Computed values

At the ωB97M-V//ωB97X-D3(BJ) level, Rh(hfac)(CO)2(g) + HI(g) → RhI(CO)2(g) + Hhfac(g) (Hhfac: hexafluoroacetylacetone (enol), hfac: hexafluoroacetylacetonate) shows a transmission coefficient κ (Eckart tunneling, highest TS, 100 °C) of 0.98, a transmission coefficient κ (Eckart tunneling, highest TS, 200 °C) of 0.98, a transmission coefficient κ (Eckart tunneling, highest TS, 300 °C) of 0.98 and a transmission coefficient κ (Eckart tunneling, highest TS, 400 °C) of 0.99.

According to ωB97M-V//ωB97X-D3(BJ), the gas-phase abstraction Mo(PhMe)2 + OH → Mo(cyclo[C(CH2)CHCHCHCHCH])(PhMe) + H2O has a transmission coefficient κ (Eckart tunneling, highest TS, 100 °C) of 1, a transmission coefficient κ (Eckart tunneling, highest TS, 200 °C) of 1, a transmission coefficient κ (Eckart tunneling, highest TS, 300 °C) of 1 and a transmission coefficient κ (Eckart tunneling, highest TS, 400 °C) of 1.

At the ωB97M-V//ωB97X-D3(BJ) level, the gas-phase protolysis Ni(CH2CHCH2)2 + CH3C(O)OH → Ni(CH2CHCH2)(CH3C(O)O) + CH3CHCH2 shows a transmission coefficient κ (Eckart tunneling, highest TS, 100 °C) of 2.7, a transmission coefficient κ (Eckart tunneling, highest TS, 200 °C) of 1.8, a transmission coefficient κ (Eckart tunneling, highest TS, 300 °C) of 1.5 and a transmission coefficient κ (Eckart tunneling, highest TS, 400 °C) of 1.3.

At the ωB97M-V//ωB97X-D3(BJ) level, the bimolecular oxidative-addition reaction between RhCl3(g) and H2O(g) producing RhH(OH)Cl3(g) shows an Eckart-barrier tunnelling transmission coefficient at 100 °C for the highest saddle point along the triplet reaction path of 1.8, an Eckart-barrier tunnelling transmission coefficient at 200 °C for the highest saddle point along the triplet reaction path of 1.4, an Eckart-barrier tunnelling transmission coefficient at 300 °C for the highest saddle point along the triplet reaction path of 1.3 and an Eckart-barrier tunnelling transmission coefficient at 400 °C for the highest saddle point along the triplet reaction path of 1.2.

At the ωB97M-V//ωB97X-D3(BJ) level, the gas-phase protolysis SiHCl2OCH3 + CH3OH → SiHCl(OCH3)2 + HCl shows a transmission coefficient κ (Eckart tunneling, highest TS, 100 °C) of 1, a transmission coefficient κ (Eckart tunneling, highest TS, 200 °C) of 1, a transmission coefficient κ (Eckart tunneling, highest TS, 300 °C) of 1 and a transmission coefficient κ (Eckart tunneling, highest TS, 400 °C) of 1.

At the ωB97M-V//ωB97X-D3(BJ) level, the gas-phase reaction CpIn + CH3SH → In(CH3S) + C5H6 shows a transmission coefficient κ (Eckart tunneling, highest TS, 100 °C) of 2, a transmission coefficient κ (Eckart tunneling, highest TS, 200 °C) of 1.5, a transmission coefficient κ (Eckart tunneling, highest TS, 300 °C) of 1.3 and a transmission coefficient κ (Eckart tunneling, highest TS, 400 °C) of 1.2.

According to ωB97M-V//ωB97X-D3(BJ), the vapor-phase ligand metathesis of SiF4 with TiCl4 giving SiClF3 and TiCl3F has a transmission coefficient κ (Eckart tunneling, highest TS, 100 °C) of 1, a transmission coefficient κ (Eckart tunneling, highest TS, 200 °C) of 1, a transmission coefficient κ (Eckart tunneling, highest TS, 300 °C) of 1 and a transmission coefficient κ (Eckart tunneling, highest TS, 400 °C) of 1.

According to ωB97M-V//ωB97X-D3(BJ), the gas-phase ligand exchange TaH3(CH3O)2 + SiH4 → TaH4(CH3O) + SiH3OCH3 has a transmission coefficient κ (Eckart tunneling, highest TS, 100 °C) of 1, a transmission coefficient κ (Eckart tunneling, highest TS, 200 °C) of 1, a transmission coefficient κ (Eckart tunneling, highest TS, 300 °C) of 1 and a transmission coefficient κ (Eckart tunneling, highest TS, 400 °C) of 1.